DFT results

r²SCAN+rVV10 gives a Mg interstitial in h-boron nitride [P6_3/mmc] (remark: a lower state may be missing) a no. of unpaired e⁻ (charge +2) of 0.0, a no. of unpaired e⁻ (charge +1) of 1 and a Mg site-projected magnetic moment inside the PAW augmentation sphere, defect charge +1 of 0.09 μB.
r2SCAN gives a Zr-on-Mg substitution in MgO (magnesium oxide) (remark: the spin is unsure) a no. of unpaired e⁻ (charge +2) of 0.0, a no. of unpaired e⁻ (charge +1) of 1, a no. of unpaired e⁻ (charge 0) of 2, a Zr site-projected magnetic moment inside the PAW augmentation sphere, defect charge +1 of 0.69 μB and a Zr site-projected magnetic moment inside the PAW augmentation sphere, defect charge 0 of 1.27 μB.
r2SCAN gives a Ti-on-Y substitution in YAG (YAG) (remark: the spin is unsure) a no. of unpaired e⁻ (charge +1) of 0.0, a no. of unpaired e⁻ (charge 0) of 1, a no. of unpaired e⁻ (charge -1) of 2, a Ti site-projected magnetic moment inside the PAW augmentation sphere, defect charge 0 of 0.92 μB and a Ti site-projected magnetic moment inside the PAW augmentation sphere, defect charge -1 of 1.66 μB.
r2SCAN gives a K-on-Zr substitution in m-zirconia a no. of unpaired e⁻ (charge +1) of 0.0, a no. of unpaired e⁻ (charge 0) of 1, a no. of unpaired e⁻ (charge -1) of 0.0, a no. of unpaired e⁻ (charge -2) of 1, a no. of unpaired e⁻ (charge -3) of 0.0 and a K site-projected magnetic moment inside the PAW augmentation sphere, defect charge 0 of 0.01 μB.
r2SCAN predicts that a F interstitial in α-quartz germanium dioxide (remark: the spin is unsure; a lower state may be missing) has a no. of unpaired e⁻ (charge +1) of 0.0, a no. of unpaired e⁻ (charge 0) of 1, a no. of unpaired e⁻ (charge -1) of 0.0 and a F site-projected magnetic moment inside the PAW augmentation sphere, defect charge 0 of 0.18 μB.
r2SCAN predicts that a Na-on-Si substitution in 3C-silicon carbide (remark: the spin is unsure) has a no. of unpaired e⁻ (charge 0) of 3, a no. of unpaired e⁻ (charge -1) of 2, a no. of unpaired e⁻ (charge -2) of 1, a Na site-projected magnetic moment inside the PAW augmentation sphere, defect charge 0 of 0.05 μB, a Na site-projected magnetic moment inside the PAW augmentation sphere, defect charge -1 of 0.04 μB and a Na site-projected magnetic moment inside the PAW augmentation sphere, defect charge -2 of 0.02 μB.
r²SCAN+rVV10 gives Ni on In's site in zinc-blende InSb [F-43m] a no. of unpaired e⁻ (charge 0) of 1, a no. of unpaired e⁻ (charge -1) of 2, a Ni site-projected magnetic moment inside the PAW augmentation sphere, defect charge 0 of 0.72 μB and a Ni site-projected magnetic moment inside the PAW augmentation sphere, defect charge -1 of 0.94 μB.
r2SCAN predicts that a Zr-on-Si substitution in alpha-silicon nitride [P31c] (Wyckoff 6c, CN = 4 (N), d_avg = 1.74 Å) (remark: the spin is unsure) has a no. of unpaired e⁻ (charge 0) of 0.0, a no. of unpaired e⁻ (charge -1) of 1, a no. of unpaired e⁻ (charge -3) of 1, a no. of unpaired e⁻ (charge -4) of 0.0, a Zr site-projected magnetic moment inside the PAW augmentation sphere, defect charge -1 of 0.45 μB and a Zr site-projected magnetic moment inside the PAW augmentation sphere, defect charge -3 of 0.41 μB.
r2SCAN gives a Sb-on-Cu substitution in cuprite cuprous oxide (remark: the spin is unsure) a no. of unpaired e⁻ (charge +2) of 0.0, a no. of unpaired e⁻ (charge +1) of 1, a no. of unpaired e⁻ (charge 0) of 2, a no. of unpaired e⁻ (charge -1) of 1, a no. of unpaired e⁻ (charge -2) of 0.0 and a Sb site-projected magnetic moment inside the PAW augmentation sphere, defect charge +1 of 0.18 μB.
r2SCAN gives a Cu-on-Ge substitution in GeSi3 [P-4m2] (ordered phase of the alloy) (remark: the spin is unsure) a no. of unpaired e⁻ (charge 0) of 1, a no. of unpaired e⁻ (charge -1) of 0.0, a no. of unpaired e⁻ (charge -2) of 1, a Cu site-projected magnetic moment inside the PAW augmentation sphere, defect charge 0 of 0.13 μB and a Cu site-projected magnetic moment inside the PAW augmentation sphere, defect charge -2 of 0.13 μB.
r2SCAN gives a Ni-on-Ti substitution in anatase titanium dioxide a no. of unpaired e⁻ (charge +3) of 1, a no. of unpaired e⁻ (charge +2) of 0.0, a no. of unpaired e⁻ (charge 0) of 0.0, a no. of unpaired e⁻ (charge -1) of 1, a no. of unpaired e⁻ (charge -2) of 2 and a Ni site-projected magnetic moment inside the PAW augmentation sphere, defect charge +3 of 0.29 μB.
r2SCAN predicts that Hf on B's site in cubic BAs [F-43m] (remark: the spin is unsure) has a no. of unpaired e⁻ (charge +1) of 0.0, a no. of unpaired e⁻ (charge 0) of 1 and a no. of unpaired e⁻ (charge -1) of 0.0.
r2SCAN gives B on In's site in wurtzite InN [P63mc] a no. of unpaired e⁻ (charge +4) of 0.0, a no. of unpaired e⁻ (charge +2) of 0.0 and a no. of unpaired e⁻ (charge +1) of 1.
r2SCAN gives a Hf-on-Mg substitution in magnesium aluminate spinel (remark: the spin is unsure) a no. of unpaired e⁻ (charge +2) of 0.0, a no. of unpaired e⁻ (charge +1) of 1, a no. of unpaired e⁻ (charge 0) of 2, a Hf site-projected magnetic moment inside the PAW augmentation sphere, defect charge +1 of 0.57 μB and a Hf site-projected magnetic moment inside the PAW augmentation sphere, defect charge 0 of 1.01 μB.
r2SCAN predicts that a Mg interstitial in ferroelectric lithium niobate (remark: a lower state may be missing; the guest may have taken a host atom's site) has a no. of unpaired e⁻ (charge +2) of 0.0.
r2SCAN predicts that interstitial Cr in CuAu-ordered GaAlAs2 [P-4m2] (an ordered alloy) (remark: a lower state may be missing) has a no. of unpaired e⁻ (charge +1) of 5, a no. of unpaired e⁻ (charge 0) of 4, a Cr site-projected magnetic moment inside the PAW augmentation sphere, defect charge +1 of 3.55 μB and a Cr site-projected magnetic moment inside the PAW augmentation sphere, defect charge 0 of 3.34 μB.
r2SCAN gives Ga on Ca's site in CaF2 [Fm-3m] a no. of unpaired e⁻ (charge +1) of 0.0, a no. of unpaired e⁻ (charge -1) of 0.0, a no. of unpaired e⁻ (charge -3) of 0.0 and a no. of unpaired e⁻ (charge -4) of 1.
r2SCAN gives a Si-on-O substitution in bixbyite dysprosium oxide a no. of unpaired e⁻ (charge +6) of 0.0, a no. of unpaired e⁻ (charge +5) of 1, a no. of unpaired e⁻ (charge +4) of 0.0, a no. of unpaired e⁻ (charge +3) of 1, a no. of unpaired e⁻ (charge +2) of 0.0 and a no. of unpaired e⁻ (charge 0) of 0.0.
r2SCAN gives a Cd-on-Al substitution in GaAl7N8 [Cm] (ordered alloy, Wyckoff position 2a, coordinated by 4 N at an average distance of 1.90 Å) a no. of unpaired e⁻ (charge 0) of 1 and a no. of unpaired e⁻ (charge -1) of 0.0.
r2SCAN gives Zn on Ge's site in zinc-blende GeSi [F-43m] a no. of unpaired e⁻ (charge 0) of 0.0, a no. of unpaired e⁻ (charge -1) of 1, a no. of unpaired e⁻ (charge -2) of 0.0 and a Zn site-projected magnetic moment inside the PAW augmentation sphere, defect charge -1 of 0.06 μB.
r2SCAN gives Ir on Zr's site in ZrSiO4 [I41/amd] (remark: the spin is unsure) a no. of unpaired e⁻ (charge +2) of 1, a no. of unpaired e⁻ (charge +1) of 0.0, a no. of unpaired e⁻ (charge 0) of 1, a no. of unpaired e⁻ (charge -1) of 0.0, a no. of unpaired e⁻ (charge -3) of 0.0 and an Ir site-projected magnetic moment inside the PAW augmentation sphere, defect charge +2 of 0.45 μB.
r2SCAN gives a Fe-on-Mg substitution in rutile magnesium fluoride [P4_2/mnm] a no. of unpaired e⁻ (charge +1) of 5, a no. of unpaired e⁻ (charge 0) of 4, a no. of unpaired e⁻ (charge -1) of 3, a Fe site-projected magnetic moment inside the PAW augmentation sphere, defect charge +1 of 4.30 μB, a Fe site-projected magnetic moment inside the PAW augmentation sphere, defect charge 0 of 3.71 μB and a Fe site-projected magnetic moment inside the PAW augmentation sphere, defect charge -1 of 2.95 μB.
r²SCAN+rVV10 gives a Ni-on-W substitution in 2H-tungsten disulfide [P6_3/mmc] (remark: a lower state may be missing) a no. of unpaired e⁻ (charge -1) of 1 and a Ni site-projected magnetic moment inside the PAW augmentation sphere, defect charge -1 of 0.08 μB.
r2SCAN predicts that a N-on-O substitution in ferroelectric orthorhombic hafnium oxide (Wyckoff 4a site, coordinated by 3 Hf and 1 O, mean neighbour distance 2.21 Å) has a no. of unpaired e⁻ (charge +5) of 0.0, a no. of unpaired e⁻ (charge +4) of 1, a no. of unpaired e⁻ (charge +3) of 0.0, a no. of unpaired e⁻ (charge +2) of 1, a no. of unpaired e⁻ (charge 0) of 1 and a no. of unpaired e⁻ (charge -1) of 0.0.
r2SCAN predicts that a N interstitial in ZnInGaO4 (indium gallium zinc oxide) [R3m] (remark: the spin is unsure; a lower state may be missing) has a no. of unpaired e⁻ (charge +3) of 0.0, a no. of unpaired e⁻ (charge +2) of 1, a no. of unpaired e⁻ (charge +1) of 2, a no. of unpaired e⁻ (charge 0) of 1, a N site-projected magnetic moment inside the PAW augmentation sphere, defect charge +2 of 0.51 μB and a N site-projected magnetic moment inside the PAW augmentation sphere, defect charge +1 of 0.87 μB.
r2SCAN gives a substitutional Se impurity in cubic diamond (carbon) a no. of unpaired e⁻ (charge +2) of 0.0, a no. of unpaired e⁻ (charge +1) of 1, a no. of unpaired e⁻ (charge 0) of 0.0, a no. of unpaired e⁻ (charge -1) of 1, a Se site-projected magnetic moment inside the PAW augmentation sphere, defect charge +1 of 0.20 μB and a Se site-projected magnetic moment inside the PAW augmentation sphere, defect charge -1 of 0.20 μB.
r2SCAN gives a W-on-Cd substitution in zincblende cadmium sulfide (remark: the spin is unsure) a no. of unpaired e⁻ (charge +4) of 0.0, a no. of unpaired e⁻ (charge +3) of 1, a no. of unpaired e⁻ (charge +2) of 2, a W site-projected magnetic moment inside the PAW augmentation sphere, defect charge +3 of 0.74 μB and a W site-projected magnetic moment inside the PAW augmentation sphere, defect charge +2 of 1.48 μB.
r2SCAN predicts that a S-on-Si substitution in beta-molybdenum disilicide [P6_222] has a no. of unpaired e⁻ (charge +2) of 0.0, a no. of unpaired e⁻ (charge +1) of 1, a no. of unpaired e⁻ (charge 0) of 0.0, a no. of unpaired e⁻ (charge -2) of 0.0 and a S site-projected magnetic moment inside the PAW augmentation sphere, defect charge +1 of 0.06 μB.
r²SCAN+rVV10 gives a W-on-Cd substitution in wurtzite cadmium selenide [P6_3mc] (remark: the spin is unsure) a no. of unpaired e⁻ (charge +2) of 2, a no. of unpaired e⁻ (charge +1) of 3, a W site-projected magnetic moment inside the PAW augmentation sphere, defect charge +2 of 1.55 μB and a W site-projected magnetic moment inside the PAW augmentation sphere, defect charge +1 of 2.20 μB.
r²SCAN+rVV10 gives a Si-on-Te substitution in 2H-molybdenum ditelluride [P6_3/mmc] a no. of unpaired e⁻ (charge 0) of 0.0.
r²SCAN+rVV10 predicts that P on Ga's site in zinc-blende GaSb [F-43m] has a no. of unpaired e⁻ (charge +2) of 0.0, a no. of unpaired e⁻ (charge +1) of 1, a no. of unpaired e⁻ (charge 0) of 0.0 and a P site-projected magnetic moment inside the PAW augmentation sphere, defect charge +1 of 0.11 μB.
r2SCAN predicts that a vanadium interstitial in Si (silicon) (remark: a lower state may be missing) has a no. of unpaired e⁻ (charge +2) of 3, a no. of unpaired e⁻ (charge -1) of 0.0 and a V site-projected magnetic moment inside the PAW augmentation sphere, defect charge +2 of 2.08 μB.